Computed values

Calculations on an unsupported (100) nanosheet comprising 6 cationic layers of m-HfO2 (P21/c) (with 4 adsorbed H2O per face in a 27 Å² surface unit cell) with one-shot HSE06 on r2SCAN+rVV10 orbitals and geometries (remark: the same calculation in r2SCAN+rVV10 missed its lab check) yield a surface energy per unit area (mean of both faces, relative to the crystal and free H2O at 0 K) of -0.6 J/m^2 and a mean H2O uptake energy per molecule, relative to the adsorbate-free film (negative if downhill) of -1.033 eV.
With r2SCAN+rVV10, we obtain for an unsupported (-101) nanosheet comprising 8 cationic layers of m-Hf0.5Zr0.5O2 (P21/c) (alternate-plane Hf/Zr ordering, ε_biaxial = -3%, bare surfaces) (remark: not checked against measurements) a surface energy per unit area (mean of both faces, relative to the equally strained crystal) of 1.7 J/m^2, a relative energy (unstrained monoclinic P21/c bulk taken as zero) of 505.3 meV per cation, an E_rel of the parent bulk at equal strain (ref. unstrained bulk m-phase, P21/c) of 68.0 meV per cation and an absolute difference in E_vac between the top and bottom surfaces of 0.00 eV.
Calculations on a free-standing (110) film of 3 cation layers cut from cubic (Fm-3m) ZrO2 (bare, held to its symmetry) with r2SCAN+rVV10 (remark: not checked against measurements; keeps its phase only while its symmetry is held) yield a surface energy per unit area (mean of both faces) of 2.0 J/m^2, an energy measured from that of the bulk P21/c monoclinic structure of 1694.6 meV per cation, an E − E_min (E_min: lowest energy found for this film) of 322 meV per cation and an absolute difference in E_vac between the top and bottom surfaces of 0.00 eV.
With HSE06 on r2SCAN+rVV10 geometries, we obtain for a free-standing (101)-oriented anatase TiO2 film (I41/amd, 2 cation layers thick) (without adsorbed species) (remark: not checked against measurements) a surface energy per unit area (mean of both faces) of 0.5 J/m^2 and an absolute difference in E_vac between the top and bottom surfaces of 0.00 eV.
With rev-vdW-DF2, we obtain for the (10-12) surface of VSi2 in P6222 (outer planes as cut: VSi/Si/Si2/Si at depths of 0.0/0.4/0.8/1.3 Å) (remark: not checked against measurements) a surface energy per unit area (at mid-range chemical potentials) of 2.7 J/m^2, a surface energy per unit area (Si-poor limit) of 2.7 J/m^2 and a surface energy per unit area (Si-rich limit) of 2.6 J/m^2.
With r2SCAN on r2SCAN+rVV10 geometries, we obtain for a free-standing (11-20) film of 5 cation layers cut from hexagonal (P-3m1) La2O3 (indexed on a 3.9 × 3.9 × 6.1 Å cell, bare) (remark: not checked against measurements) a surface energy per unit area (mean of both faces) of 1.1 J/m^2, an energy relative to the bulk hexagonal (P-3m1) phase of 582.0 meV per cation and an absolute difference in E_vac between the top and bottom surfaces of 0.00 eV.
With r2SCAN on r2SCAN+rVV10 geometries, we obtain for a free-standing (11-20) film of 10 cation layers cut from wurtzite (P63mc) ZnO (with 1 H2O taken up on each face per 29 Å² cell) (remark: the same calculation in r2SCAN+rVV10 missed its lab check) a surface energy per unit area (mean of both faces, relative to the crystal and free H2O at 0 K) of 0.5 J/m^2 and a mean H2O uptake energy per molecule, relative to the adsorbate-free film (negative if downhill) of -1.292 eV.
Calculations on Al3Ti (102) in I4/mmm (axes: 3.8 × 3.8 × 8.6 Å) with r2SCAN+rVV10//rev-vdW-DF2 (remark: not checked against measurements) yield a surface energy per unit area of 2.2 J/m^2.
Calculations on the (110) surface of Mo3Si in Pm-3n (outer planes as cut: Mo2/Si2/Mo2/Mo2 at depths of 0.0/0.9/1.7/2.6 Å) with r2SCAN+rVV10//rev-vdW-DF2 (remark: not checked against measurements) yield a surface energy per unit area (at mid-range chemical potentials) of 3.2 J/m^2.
With r2SCAN+rVV10 on rescaled PBEsol geometries, we obtain for the (5 5 -1) face of RuAl in Pm-3m (unreconstructed, vicinal to (110), most stable step-edge termination (PBEsol, mid-range chemical potentials), lowest-coordinated atom 7-fold Al, excess of 0.5 Al atoms per period relative to bulk plus terraces) (remark: not checked against measurements) a surface energy per unit area (chemical potentials midway between the pure elements' limits) of 2.7 J/m^2.